Computed values

* *MoCl$_{5}$ → *MoCl$_{4}$ + *Cl on Mo(110) predosed with aluminum to 14.3 atoms nm⁻², A = 1.12 nm²: harmonic transition-state theory on optB88-vdW//rev-vdW-DF2 (remark: the same calculation in rev-vdW-DF2 missed its lab check on clean surfaces' barriers; may be too fast, as any rise to the separated fragments isn't counted) log10 of the reaction probability per collision from the gas (300 °C) 0.0
* zero-bias MIM junction of FE Hf$_{0.5}$Zr$_{0.5}$O$_{2}$(001) (Pca2_1) with W(110) on both sides, 8 cation planes, ordered cation sublattice, film's in-plane lattice imposed on bcc W, abrupt monodomain model, top interface with Sc on all outermost cation sites and a deficit of 1/2 O per such site, P (from cubic fluorite) pointing toward the bottom interface: PBEsol with a finer k-mesh on r²SCAN+rVV10 geometries (remark: the same calculation in HSE06 missed its lab check) electron barrier (interface that the polarization points away from) 2.09 eV, electron barrier (interface that the polarization points toward) 1.77 eV, hole barrier (interface that the polarization points away from) 1.96 eV, hole barrier (interface that the polarization points toward) 2.28 eV
* Cl replacing Co at the coincidence-site interface joining the (001) face of B20 CoSi to the (0001) face of Ru, solute coverage 1 atom per 0.96 nm², 5:15 coincidence cell, 11.6° rotation, Ru strained 2.5% and -1.4%: r2SCAN (remark: not checked against measurements; an idealized interface, with no sites tried inside the Ru; r2SCAN probably overstates its magnetism; may not be fully relaxed; the host has moments that may be an artifact; the interface was relaxed in a higher electronic state; the conductor would break within itself first) free-surface segregation energy from a substitutional site in bulk CoSi (negative if bound) (solute on the CoSi fracture surface) -7.79 eV
* near-interface O interstitial in the o-HfO$_{2}$(100)/a-SiO$_{2}$ stack, 4.8 Å deep in the amorphous SiO$_{2}$ measured from interface #1, number of Si bonds 2 for charge 0 e and 2 for charge -2 e: HISS (remark: one site in one model; the defect moves or rebonds away from this site; its depth differs with its charge; the same calculation in HSE06 missed its lab check) effective correlation energy U (charge -1) -0.63 eV
* amorphous Ga-Zn oxide (Ga:Zn = 1:1), Zn atom (neighbours O at 2.00, 2.01 and 2.03 Å; H at 1.62 Å; nearest metal Ga at 2.77 Å; 1.59 Å from the defect) at an O vacancy holding one H (charge 0; as H on metal; the missing O was bonded to 1 Ga and 2 Zn; nearest metals Zn at 1.6 Å, Ga at 1.9 Å, Zn at 1.9 Å, Ga at 3.3 Å and Ga at 3.4 Å): r2SCAN (remark: a learned potential made the glass; this form is never the stable one in HSE06) net s spin on the atom (in its PAW sphere) -0.004 electrons, net p spin on the atom (in its PAW sphere) 0.013 electrons, net d spin on the atom (in its PAW sphere) 0.030 electrons
* amorphous Ga-Zn-O (Ga:Zn = 1:2) containing one interstitial N$_{2}$ molecule: HISS (remark: a learned potential made the glass; not checked against measurements; a lower hop is often missed; one hop doesn't show how mobile it is) standard deviation over sites beside voids of the lowest single-hop barrier (charge 0, N2 moves to another place) 0.48 eV
* diamond-cubic Ge [Fd$\bar{3}$m, cubic], S$_{\mathrm{Ge}}$–Ga$_{\mathrm{Ge}}$, at the measured lattice, charge 0, spin 1/2, about C3v symmetry, nucleus: Ga with 3 Ge at 2.43 Å and 1 S at 2.52 Å, part of the defect, 4.03 Å from the atom with the most spin: PBEsol on HSE06 geometries (remark: the cell is far too small for this state; sensitive to the k-mesh) net spin on the atom (in its Voronoi cell) 0.011 electrons
* planar-constrained hexagonal h-AlN doped with Zr on 6.25% of cation sites and charge-balanced by 2.08% cation vacancies, in-plane cell vectors of the wurtzite phase's (0001) plane scaled by -2% biaxial strain, one special quasi-random Al$_{44}$Zr$_{3}$N$_{48}$ cell: r2SCAN (remark: not checked against measurements) lattice constant a 3.089 Å, lattice constant c 4.594 Å